Rb₄OBrI (space group #107) by DD-RSH-CAM -> computed smallest direct gap 3.937 eV
Cd₄S₂SeTe (space group #160), +1.5% uniaxial deformation along [11̄00], cell otherwise fixed by hybrid DFT (HSE06) -> computed smallest direct gap 0.739 eV
NaGaPH (space group P3m1) by hybrid DFT (HSE06) -> computed smallest direct gap 3.184 eV
Al₂Na₂P₂S (space group #12) by hybrid DFT (HSE06) -> computed smallest direct gap 3.028 eV
antiferroelectric KCN, strained +6.75% in shear between [001] and [100] by hybrid DFT (HSE06) -> computed smallest direct gap 7.004 eV
PtTi₃Se₈ (space group #164), constrained to the Hf₃PtSe₈ lattice by HISS -> computed smallest direct gap 0.978 eV
Mg2SnSiN4 (space group I-42m), at 2 GPa by hybrid DFT (HSE06) -> computed smallest direct gap 3.268 eV
RuOsCaO₆ (space group #149) by GW (G₀W₀@r²SCAN) -> computed smallest direct gap 0.517 eV